Calculated properties

HgZnSTe (R3m), at 6 GPa
functional: PET-MAD-S 1.6 (machine-learned potential)
cell volume per atom: 24.7 Å³/atom

Si2AsP, 2D slab, in-plane strain: +2%, biaxial
functional: AM05
E_vac − E_CBM: 3.81 eV

InSc2YN4 (I-4m2), +1.6% [110] uniaxial strain, lateral dimensions fixed
functional: PBEsol
mean NN distance: 2.246 Å
minimum distance from Y to its nearest neighbors: 2.335 Å
longest Y–neighbour distance in the first coordination sphere: 2.390 Å

MgTe3 (P-42_1m)
functional: PBEsol
remark: doubtful
static k value: 28.5

CsPbI3 (P4/mbm)
functional: PBE0@PBE
calculated direct band gap: 2.815 eV

wurtzite gallium antimonide, under uniaxial strain of +2.4% in the [11-20] direction
functional: PBEsol
strain-induced change in total energy: 3.721 meV atom⁻¹
uniaxial stress σ (positive in tension): 1.820 GPa

Al2AsSb (Ima2)
functional: SevenNet-0 (machine-learned potential)
Voigt–Reuss–Hill shear modulus: 22.05 GPa
aggregate Young's modulus Y (VRH): 58.42 GPa
highest zone-center phonon frequency of the computed cell: 325.3 cm-1
ΔE relative to the P-4m2 configuration: 3.886 meV atom⁻¹

Mn3W3B4 (Amm2)
functional: LAK
net spin moment: 0.73 Bohr magnetons per atom

TaMo3 (Pm-3n)
functional: PW91
E_form: 0.08 eV atom⁻¹

VBiMg2N4 (I-4m2)
functional: PBE
cell volume per atom: 11.8 Å³/atom

HfSn3O8 (Pmmm), +3% biaxial strain in the (010) plane
functional: HSE06@PBE
calculated direct band gap: 2.849 eV

LuYAl2O6 (R32)
functional: PBE
calculated direct band gap: 5.244 eV

InAlAsBi (Pm)
functional: PBE
remark: without LO-TO splitting
highest-frequency Γ mode without LO–TO splitting: 303 cm-1

Ta3VO10 (Pm), -0.8% biaxial strain in the (001) plane
functional: SevenNet-l3i5 (machine-learned potential)
cell volume per atom: 13.7 Å³/atom

rock-salt HfN (Fm-3m), -1% biaxial strain in the (001) plane
functional: PBEsol
wavenumber of the lowest-lying optical phonon at the Brillouin zone centre (negative if imaginary): 500.6 cm-1

FeCo (Pm-3m)
functional: PBEsol
a: 2.798 Å
ρ_calc: 8.704 g/cm³
mean NN distance: 2.423 Å
expt.: a = 2.85 Å (B2, 298 K), density = 8.23 g/cm³ (wairauite, calculated from X-ray cell)

GeSi5N8 (Pm), under biaxial strain of +1.6% in the (001) plane, other dimensions fixed
functional: PET-OMat-S (machine-learned potential)
strain-induced change in total energy: 8.807 meV atom⁻¹
mean biaxial stress (tension positive): 7.813 GPa

ZnNi4 (R-3m), under uniaxial strain of -0.8% in the [0001] direction
functional: PBE
remark: doubtful
net spin moment: 0.34 Bohr magnetons per atom

TlSbGe2N4 (I-4)
functional: PBEsol
electronic density of states near the Fermi level (within about 0.2 eV): 0.471 states/eV per atom

AlIn5P6 (Pm), +2% biaxial strain parallel to (001)
functional: HSE06@PBE
calculated direct band gap: 1.191 eV

Sc2LaS4I (P4/mmm)
functional: PBEsol
remark: without LO-TO splitting
highest-frequency Γ mode without LO–TO splitting: 315 cm-1

Li6CS (P-6m2)
functional: SCAN
electronic density of states near the Fermi level (within about 0.2 eV): 0.090 states/eV per atom

Sn2ZnNi (P-3m1), -3% biaxial strain parallel to (0001)
functional: LDA
cell volume per atom: 17.5 Å³/atom

delta-tungsten mononitride
functional: PBE
remark: without LO-TO splitting
highest-frequency Γ mode without LO–TO splitting: 463 cm-1